InYTe₃ in Cmc2₁; r2SCAN+rVV10; E_form: -1.03 eV per atom
HfBr in R3̄m; DFT-r2SCAN; E_form: -1.10 eV per atom
rock-salt SrO in Fm-3m; r2SCAN+rVV10; E_form: -3.05 eV per atom; vs expt.: formation enthalpy = -592 kJ/mol (NaCl type, 298 K)
defect chalcopyrite zinc indium selenide; r2SCAN+rVV10; E_form: -0.74 eV per atom
Pt₂KTe₃ in R3̄m; r2SCAN+rVV10; E_form: -0.64 eV per atom
Pd₂RuTa in I4/mmm; DFT-r2SCAN; E_form: -0.29 eV per atom
ZrNbTc2 in Fm-3m; DFT-r2SCAN; E_form: -0.43 eV per atom
NiTh₃ in Cmcm; r2SCAN+rVV10; E_form: -0.21 eV per atom
Zn₄RuY₂ in P4/nmm; DFT-r2SCAN; E_form: -0.43 eV per atom
Mg₂BiO₄ in C2/m; DFT-r2SCAN; E_form: -2.04 eV per atom
Zn₄AuZr in P6/mmm; DFT-r2SCAN; E_form: -0.30 eV per atom
SnSeS in P21/c; r2SCAN+rVV10; E_form: -0.38 eV per atom
NbMg₂N₃ in C2/c; r2SCAN+rVV10; E_form: -1.28 eV per atom
SnSc₄S₂ in I4₁/amd; r2SCAN+rVV10; E_form: -1.38 eV per atom
Nb₂Ba₃O₈ in C2/c, treated as non-magnetic; DFT-r2SCAN; E_form: -3.16 eV per atom
thallium antimony ditelluride (TlSbTe₂) in R3̄m; DFT-r2SCAN; E_form: -0.26 eV per atom
Nd₅Ge₃C in C2/m; DFT-r2SCAN; E_form: -0.78 eV per atom
Sr3Cu2Ge3 in Pnma; DFT-r2SCAN; E_form: -0.50 eV per atom
ordered Hg₀.₂Cd₀.₈S in R3m; optB86b-vdW; E_form: -0.54 eV per atom
antifluorite magnesium methanide; DFT-HSE06; E_form: 0.23 eV per atom
Ca2Ni6As5 in C2/m; DFT-r2SCAN; E_form: -0.53 eV per atom
In₂Hg₃S₆ in R3; DFT-r2SCAN; E_form: -0.45 eV per atom
In₃SbS₆ in P2₁/m; r2SCAN+rVV10; E_form: -0.63 eV per atom
Ba3W2O9 in R-3c; DFT-r2SCAN; E_form: -2.92 eV per atom